Relaxed structures from a DFT study of interstitial O near the interface of amorphous HfO2 on amorphous InGaZnO4

They can include metastable forms and reference structures, such as a clean host or a free molecule. Learned potentials proposed many of the starting structures, and made any amorphous part.

A periodic cell (Ga40Hf80In40O321Zn40), relaxed in HSE06:
521
Lattice="11 11 0 -11 11 0 0 0 26.3517" pbc="T T T"
O -4.941 8.417 0.107
O 6.055 8.422 0.114
O -3.096 12.079 0.058
O 7.894 12.074 0.06
In -9.279 9.327 0.24
In 1.716 9.329 0.243
O 4.361 5.738 0.432
O 4.365 16.73 0.425
O -5.806 11.095 0.482
O 5.19 11.098 0.48
Ga 0.866 4.336 0.722
O -7.566 8.287 0.661
O 3.43 8.291 0.666
Ga 0.859 15.332 0.713
In -1.437 2.135 0.905
O -0.605 5.614 0.883
In -1.419 13.118 0.912
O -0.608 16.608 0.872
Zn -5.771 13.034 1.009
Zn 5.233 13.035 1.005
O 0.19 7.981 1.127
O 0.198 18.973 1.124
O -3.332 9.795 1.513
O 7.674 9.793 1.515
Zn -4.029 7.477 1.577
Zn 6.972 7.479 1.582
O -3.812 5.415 1.681
O -3.811 16.413 1.678
In -6.15 9.566 1.811
In 4.846 9.568 1.81
In -1.298 9.531 1.872
O -10.254 10.295 1.858
O 0.744 10.3 1.863
In -9.114 12.037 1.914
In 1.893 12.04 1.911
In -1.292 20.53 1.868
O 0.768 2.842 1.994
O 1.844 5.371 1.985
O 0.755 13.834 1.983
O 1.844 16.366 1.975
Zn -3.731 11.598 2.069
Zn 7.274 11.6 2.062
Ga -1.996 5.511 2.218
In 3.633 6.612 2.197
O -7.355 13.148 2.21
O 3.647 13.158 2.206
Ga -1.995 16.508 2.21
In 3.633 17.611 2.182
O -2.229 7.445 2.318
O -2.224 18.442 2.312
O -4.399 13.413 2.39
O 6.605 13.419 2.382
Ga 0.648 6.77 2.462
Ga 0.652 17.765 2.462
O -1.756 3.672 2.632
O -1.759 14.669 2.627
O -1.749 11.886 2.678
O 9.254 11.893 2.674
O -5.648 7.745 2.77
O 5.353 7.749 2.774
O -7.789 10.439 2.814
O 3.213 10.449 2.82
Zn 2.955 3.781 2.902
Zn 2.959 14.791 2.894
Zn -4.8 15.217 2.915
Zn 6.199 15.217 2.917
O 1.982 7.83 3.112
O 1.988 18.822 3.116
O -5.139 10.832 3.413
O 5.862 10.841 3.395
O 4.507 4.894 3.467
O 4.508 15.908 3.468
O -0.535 5.93 3.632
Ga -9.354 9.614 3.571
Ga 1.646 9.622 3.567
O -0.535 16.924 3.625
Zn -6.758 11.922 3.704
Zn 4.25 11.936 3.706
In 0.108 3.852 3.792
Zn -2.838 13.454 3.839
Zn 8.163 13.45 3.838
In 0.104 14.845 3.789
O -0.722 9.291 3.929
O -0.705 20.289 3.925
O -9.773 11.598 4.1
O 1.222 11.605 4.102
O -3.341 5.975 4.538
In -1.898 7.594 4.521
O -3.344 16.981 4.541
In -1.893 18.592 4.514
O 1.998 4.014 4.59
In -0.808 11.364 4.597
In 10.198 11.364 4.596
O 1.994 15.015 4.576
In -5.21 7.158 4.727
In 5.793 7.176 4.736
Ga 6.845 10.372 4.847
O 3.685 6.841 4.944
Ga -4.167 10.364 4.873
O -3.735 8.629 4.999
O 7.279 8.639 4.979
O -4.206 14.27 5.042
O 6.794 14.264 5.041
O 3.688 17.847 4.967
O -0.777 2.634 5.193
O 8.185 11.651 5.245
O -0.792 13.635 5.19
O -2.826 11.65 5.251
O -8.923 9.436 5.428
O 2.066 9.433 5.422
O -7.245 12.678 5.402
O 3.753 12.698 5.4
In 3.636 4.846 5.547
In 3.625 15.843 5.546
Ga -3.737 4.805 5.904
Ga -3.741 15.812 5.909
Zn -5.549 13.149 6.043
Ga -7.995 8.028 6.146
Ga 3.009 8.027 6.123
In -8.975 11.607 6.089
In 2.025 11.616 6.084
Zn 5.447 13.149 6.07
O -5.363 5.602 6.306
O 5.983 11.08 6.329
O -5.366 16.614 6.308
O -5.016 11.072 6.369
O -1.087 7.49 6.461
O -0.042 10.727 6.493
O -1.089 18.496 6.455
O -0.034 21.73 6.498
O 4.752 8.477 6.72
O -6.262 8.479 6.763
Zn 0.387 8.778 6.755
Zn 0.38 19.785 6.761
Ga -0.351 3.037 6.941
Ga -0.371 14.043 6.942
Ga -3.244 11.989 7.091
Ga 7.745 11.96 7.091
O 0.078 4.752 7.423
O -2.666 4.881 7.406
O 1.821 7.413 7.36
O 0.068 15.759 7.404
O -2.672 15.888 7.409
O 1.806 18.428 7.379
Ga -6.135 10.145 7.504
Ga 4.877 10.145 7.472
O 1.014 1.909 7.6
O 3.305 4.475 7.565
Ga -1.232 6.078 7.581
O 1.001 12.913 7.592
O 3.283 15.508 7.56
Ga -1.241 17.085 7.578
Zn -5.456 6.952 7.724
Zn 5.559 6.973 7.726
O -7.869 10.729 7.725
O 3.134 10.706 7.694
O 6.487 13.234 7.71
O -4.52 13.262 7.698
O -1.792 2.156 7.767
O -1.807 13.158 7.766
Zn 1.755 5.599 8.079
O -2.567 10.601 8.101
O 8.457 10.582 8.081
Zn 1.73 16.606 8.083
In -0.603 11.371 8.419
In 10.393 11.373 8.434
O -3.823 7.275 8.684
O 7.187 7.279 8.697
O 0.599 9.517 8.827
In -3.183 3.44 8.936
O 0.608 20.548 8.855
O 5.748 10.405 9.039
In -3.196 14.478 8.982
O -5.305 10.42 9.106
Zn 2.03 2.256 9.166
Ga 4.23 4.537 9.237
O 4.504 6.444 9.249
Ga 2.373 9.995 9.249
Zn 2.032 13.251 9.156
Ga 4.194 15.521 9.249
O -0.762 6.659 9.325
In -3.437 9.175 9.263
In 7.551 9.188 9.274
Ga -8.626 10.019 9.282
Zn -5.472 12.45 9.339
O 4.506 17.415 9.261
O -0.728 17.678 9.308
Zn 5.519 12.383 9.458
O 3.942 13.675 9.538
O -7.058 13.679 9.61
O -7.386 8.883 10.013
O 3.63 8.91 10.01
O -4.922 15.467 9.971
O 6.112 15.46 10.001
O 2.38 5.421 10.069
Ga -0.1 8.316 10.061
O 2.384 16.383 10.095
Ga -0.101 19.331 10.065
O -8.795 11.487 10.326
O 2.163 11.465 10.272
O -3.823 12.946 10.289
O 7.2 12.942 10.291
O -0.869 0.884 10.398
O -0.874 11.891 10.374
In -4.678 6.563 10.542
In 6.329 6.566 10.546
Ga 3.159 7.141 10.527
O -1.826 14.942 10.494
Ga 3.134 18.108 10.541
O -1.98 3.954 10.62
O -1.726 9.006 10.588
O -1.732 20.001 10.592
Ga -1.398 5.689 10.779
Ga -1.339 16.682 10.753
O 1.331 2.798 10.921
O 1.379 13.747 10.944
O 1.388 7.896 11.071
O -4.502 8.712 11.062
O 6.478 8.758 11.083
Ga -6.061 9.718 11.086
Ga 4.917 9.834 11.11
O 1.384 18.893 11.073
O -5.892 11.62 11.21
O 5.034 11.665 11.299
In -2.624 11.677 11.35
In 8.374 11.688 11.389
Ga 1.655 4.469 11.581
O -2.839 6.43 11.613
Zn -10.331 11.59 11.594
Zn 0.668 11.614 11.553
In 3.389 12.848 11.57
In -7.677 12.95 11.618
Ga 1.706 15.401 11.636
O -2.812 17.389 11.583
Zn 6.772 14.35 11.706
O -0.016 5.258 11.907
O -6.474 6.741 11.86
O 4.54 6.742 11.856
Zn -4.482 14.074 11.857
O 0.018 16.226 11.909
O 3.499 14.928 12.136
O 3.385 4.004 12.19
O -5.692 12.436 12.417
In -1.142 14.254 12.43
In -1.132 3.263 12.503
In -2.415 8.449 12.534
O 0.276 9.95 12.549
In -2.43 19.422 12.521
O 0.257 20.931 12.567
O 4.247 9.426 12.798
O -6.703 9.474 12.795
Ga 4.432 5.261 12.905
O -2.975 13.173 12.882
O 7.913 13.174 12.904
Ga 4.455 16.241 12.89
Ga 1.038 8.326 12.956
O -2.985 10.497 12.954
O 8.101 10.495 13.008
Ga 1.03 19.317 12.961
O -0.286 1.544 13.19
O -0.202 12.58 13.16
O -4.871 15.505 13.152
O 6.175 15.54 13.154
O -8.493 11.993 13.256
O 2.647 12.034 13.325
O -0.626 7.499 13.366
O -0.628 18.476 13.354
O 1.993 6.703 13.457
Zn 5.528 8.27 13.512
O 2.005 17.71 13.45
O 1.053 3.889 13.604
Zn -5.445 8.321 13.563
O 1.185 14.925 13.593
Zn -3.263 5.807 13.727
Zn -3.258 16.747 13.654
O -3.758 7.648 13.842
O 7.217 7.591 13.794
Zn -0.709 10.744 13.939
Zn 10.214 10.704 13.941
O -1.641 4.631 13.998
O -1.602 15.604 13.97
Hf 0.211 5.738 14.138
Zn 3.268 10.335 14.15
Zn -7.755 10.356 14.122
Hf 0.223 16.725 14.121
Hf 1.371 2.104 14.481
Hf 1.418 13.128 14.461
Hf -3.627 11.98 14.572
Hf 7.396 11.985 14.632
O 4.251 5.556 14.732
O 1.838 8.871 14.735
O 4.254 16.538 14.716
O 1.85 19.871 14.73
O -5.359 13.289 15.117
O 5.634 13.271 15.083
Hf 2.974 7.165 15.274
O 4.708 8.232 15.34
O -2.069 10.905 15.318
Hf 2.98 18.157 15.267
O -6.289 8.229 15.351
O 8.918 10.885 15.399
Hf 5.655 15.249 15.408
Hf -5.343 15.265 15.413
O -10.379 11.311 15.509
O 0.637 11.319 15.498
O -3.652 16.189 15.633
O -3.672 5.207 15.692
O -4.931 10.84 15.721
O 6.06 10.843 15.725
O -2.601 13.359 15.693
O 8.403 13.364 15.726
O 1.635 5.682 15.824
O -8.165 13.613 15.834
O 1.643 16.684 15.82
O 0.051 2.781 15.95
O -0.81 6.014 15.922
O 2.857 13.621 15.856
O 0.07 13.787 15.925
O -0.805 17.007 15.903
O -7.687 10.77 16.029
O 3.316 10.755 16.061
Hf -1.826 4.272 16.203
Hf -1.831 15.268 16.174
Hf -1.045 12.158 16.536
Hf -6.484 12.267 16.53
Hf 4.505 12.27 16.533
Hf -1.038 1.145 16.577
Hf -9.691 9.747 16.709
Hf 1.3 9.753 16.712
Hf -5.148 9.052 16.799
Hf 5.838 9.05 16.794
O -3.485 8.039 16.941
O 7.508 8.049 16.941
O 2.393 7.873 17.14
O -0.198 8.264 17.135
O 2.397 18.873 17.135
O -0.2 19.265 17.124
O 5.37 15.29 17.341
Hf 0.59 6.415 17.445
O -5.603 15.326 17.355
Hf 0.582 17.411 17.43
Hf 1.752 3.353 17.483
Hf 1.748 14.349 17.487
O -0.125 15.341 17.645
O -0.123 4.342 17.657
O -0.541 10.612 17.785
O 10.476 10.605 17.817
O -5.901 7.425 17.927
O 5.091 7.426 17.928
O -2.699 15.633 17.944
O -2.695 4.614 17.97
O -5.156 12.484 18.047
O 5.839 12.479 18.045
Hf -1.959 8.752 18.14
Hf -1.96 19.759 18.137
Hf -4.252 6.112 18.156
Hf -4.263 17.119 18.176
O -1.674 1.969 18.31
O -8.743 10.278 18.345
O -1.678 12.979 18.277
O -7.529 13.297 18.251
O 3.46 13.285 18.267
O 2.235 10.273 18.359
O 2.095 5.152 18.55
O -5.91 9.942 18.517
O 5.087 9.939 18.523
O -3.058 10.395 18.542
O 2.091 16.15 18.546
O 7.949 10.401 18.556
O 1.034 1.998 18.68
O 1.022 12.994 18.682
Hf -7.461 8.512 19.016
Hf 3.533 8.514 19.021
O -2.873 7.184 19.21
Hf -5.786 14.225 19.156
Hf 5.21 14.218 19.155
O -2.876 18.2 19.213
Hf -1.171 3.758 19.306
O -0.415 6.143 19.324
Hf -1.185 14.768 19.286
O -0.416 17.15 19.313
Hf -1.322 11.412 19.624
O -5.163 5.293 19.701
O 1.662 7.777 19.694
Hf -4.688 11.265 19.743
Hf 6.306 11.261 19.748
Hf 9.675 11.398 19.653
Hf -8.441 11.85 19.685
Hf 2.549 11.849 19.689
O -5.164 16.306 19.721
O 1.668 18.782 19.693
O -1.016 9.004 19.958
O -1.017 20 19.965
O -4.168 13.517 20.177
O 6.828 13.505 20.177
Hf 1.373 5.773 20.371
O -6.446 12.282 20.37
O 4.549 12.279 20.377
Hf 1.369 16.774 20.362
O -2.361 4.758 20.544
O -2.373 15.773 20.523
O -8.004 9.931 20.613
O 2.989 9.93 20.618
O -10.468 11.177 20.617
O 0.52 11.18 20.613
O 0.415 4.04 20.729
O -6.739 7.605 20.661
O 4.253 7.606 20.665
O -1.295 13.193 20.729
O 0.4 15.048 20.722
O -1.286 2.183 20.755
O -6.83 14.835 20.796
O 4.168 14.834 20.795
Hf -1.747 6.664 20.918
O -2.888 11.168 20.904
O 8.102 11.169 20.92
Hf -1.747 17.673 20.912
Hf 0.793 9.132 21.037
Hf 0.799 20.13 21.037
O -5.009 9.929 21.439
O 5.985 9.925 21.444
O -8.723 13.004 21.39
O 2.264 13.008 21.39
Hf 4.665 5.728 21.599
Hf 4.666 16.726 21.589
Hf -3.491 3.555 21.744
O 0.155 7.032 21.744
Hf -3.476 14.565 21.744
O 0.156 18.035 21.742
Hf 0.387 2.237 21.872
O -3.078 7.828 21.864
Hf 0.37 13.244 21.864
O -3.075 18.828 21.873
O 2.539 5.932 21.982
O 2.54 16.932 21.972
Hf -6.811 9.231 22.249
O -4.496 5.223 22.284
Hf 4.183 9.229 22.253
Hf -6.873 13.338 22.323
Hf 4.118 13.335 22.321
O -4.497 16.221 22.293
Hf -3.095 9.778 22.378
Hf 7.899 9.779 22.391
O 2.076 8.691 22.602
O -0.924 9.556 22.57
O 2.082 19.689 22.599
O -0.928 20.563 22.573
O -6.956 11.232 22.845
O 4.034 11.231 22.847
O -2.061 16.62 22.848
O -2.057 5.636 22.861
O -4.834 13.438 22.891
O 6.153 13.434 22.892
O -5.912 7.396 23.089
O 5.085 7.394 23.09
O -2.293 2.897 23.238
O 4.143 4.289 23.215
O -2.267 13.882 23.221
O 4.142 15.291 23.21
Hf 1.531 6.966 23.443
O 0.596 11.823 23.45
Hf 1.536 17.963 23.436
O 0.605 0.82 23.456
O 0.395 3.389 23.529
O 0.405 14.394 23.523
Hf -3.754 6.736 23.562
Hf -3.756 17.733 23.565
O -2.488 11.12 24.008
O 8.51 11.12 24.016
O -3.749 8.779 24.105
O 7.243 8.775 24.112
Hf -1.313 4.419 24.336
O -7.747 13.115 24.299
O 3.253 13.118 24.301
Hf -1.31 15.419 24.326
Hf -0.601 10.416 24.368
Hf 10.398 10.418 24.371
O -7.029 9.276 24.501
O 3.968 9.275 24.502
O 0.092 6.025 24.586
O -4.877 11.327 24.589
O 6.12 11.322 24.586
Hf -3.661 12.989 24.558
Hf 7.32 12.996 24.571
O 0.095 17.025 24.578
O 2.953 6.353 24.695
O 2.956 17.349 24.69
O -5.11 5.859 24.888
O 0.619 8.636 24.895
Hf -6.873 11.246 24.871
Hf 4.125 11.244 24.872
O -5.113 16.863 24.895
O 0.622 19.637 24.892
Hf 1.197 2.066 25.002
Hf 1.196 13.065 24.994
Hf 3.984 4.368 25.177
Hf 3.984 15.363 25.171
O -2.5 17.379 25.241
O -2.506 6.373 25.253
Hf -6.421 7.432 25.31
Hf 4.576 7.434 25.318
O -2.796 14.636 25.534
O -2.781 3.624 25.57
O 5.546 14.093 25.749
Hf -3.717 10.033 25.783
Hf 7.284 10.031 25.785
O -5.463 14.1 25.762
Hf -0.836 18.279 25.849
O -0.198 0.804 25.924
O -0.275 3.338 25.938
Hf -0.841 7.279 25.854
O -1.695 9.25 25.883
O -0.192 11.794 25.921
O -0.284 14.329 25.93
O -1.691 20.249 25.884
O 2.243 3.699 26
O 2.238 14.7 25.994
O -8.617 11.379 26.123
O 2.383 11.38 26.123
Zn -4.174 4.81 26.237
Zn -4.183 15.8 26.239
